Calculated properties

We ran r2SCAN+rVV10 on monoclinic BaSiSe3 in P2_1/c, No. 14 and found that its enthalpy of formation is -1.27 eV per atom.
We ran r2SCAN+rVV10 on monoclinic Tl3Ce2YSe6 in C2/m, No. 12 and found that its enthalpy of formation is -1.58 eV per atom.
When BiZnInS4 in Imma is calculated with r2SCAN meta-GGA, the enthalpy of formation is -0.64 eV per atom.
When Ta10SeS3 in P4mm is calculated with r2SCAN+rVV10, the enthalpy of formation is -0.57 eV per atom.
In the lab, CuAl2 (I4/mcm) shows a formation enthalpy of -9.75 kcal/mol (298 K). When orthorhombic CuAl2 in Pnma, No. 62 is calculated with r2SCAN meta-GGA, the enthalpy of formation is -0.10 eV per atom.
When CsPb2NiCl8 in P-1 is calculated with r2SCAN+U+rVV10, the enthalpy of formation is -1.29 eV per atom.
We ran r2SCAN meta-GGA on K3Na2CuF9 in P21/m and found that its enthalpy of formation is -2.49 eV per atom.
When triclinic Sr4Bi3F17 in P1, No. 1 is calculated with r2SCAN meta-GGA, the enthalpy of formation is -3.44 eV per atom.
When monoclinic ScV2O6 in Cm, No. 8 is calculated with r2SCAN+U, the enthalpy of formation is -2.81 eV per atom.
We ran r2SCAN meta-GGA on monoclinic Pb2P3O10 in Cm, No. 8 and found that its enthalpy of formation is -2.04 eV per atom.
We ran r2SCAN+U on cubic FrMo2O6 in Fd-3m, No. 227 and found that its enthalpy of formation is -2.02 eV per atom.
When trigonal LiIrTl2H6 in P-3m1, No. 164 is calculated with r2SCAN meta-GGA, the enthalpy of formation is -0.17 eV per atom.
We ran r2SCAN meta-GGA on La4Mg5 in I4/mmm and found that its enthalpy of formation is -0.04 eV per atom.
In experiments on CeBr3 (hexagonal, P63/m), the formation enthalpy is -887 kJ/mol (298 K). We ran r2SCAN+rVV10 on orthorhombic CeBr3 in Cmcm, No. 63 and found that its enthalpy of formation is -2.18 eV per atom.
We ran r2SCAN meta-GGA on monoclinic Ca6CuIn3 in P2_1/m, No. 11 and found that its enthalpy of formation is -0.36 eV per atom.
We ran r2SCAN+rVV10 on orthorhombic Rb2CuPS4 in Fddd, No. 70 and found that its enthalpy of formation is -0.86 eV per atom.
When tetragonal Sr2Pd4Sn3Sb in P-4m2, No. 115 is calculated with r2SCAN meta-GGA, the enthalpy of formation is -0.76 eV per atom.
We ran r2SCAN+U on Y2CuFeO6 in P21/c and found that its enthalpy of formation is -2.62 eV per atom.
We ran r2SCAN meta-GGA on tetragonal VPdAu6 in P4/mmm, No. 123 and found that its enthalpy of formation is -0.06 eV per atom.
When monoclinic Li3Mg(CO3)(PO4) in P2_1, No. 4 is calculated with r2SCAN meta-GGA, the enthalpy of formation is -2.39 eV per atom.
We ran r2SCAN meta-GGA on orthorhombic Y2Pd3 in Immm, No. 71 and found that its enthalpy of formation is -0.88 eV per atom.
When orthorhombic La3SbAs2 in Immm, No. 71 is calculated with r2SCAN+rVV10, the enthalpy of formation is -1.71 eV per atom.
When orthorhombic V2Pd8Si in Immm, No. 71 is calculated with r2SCAN meta-GGA, the enthalpy of formation is -0.35 eV per atom.
When cubic Mg3VO4 in Pm-3m, No. 221 is calculated with r2SCAN+U, the enthalpy of formation is -2.80 eV per atom.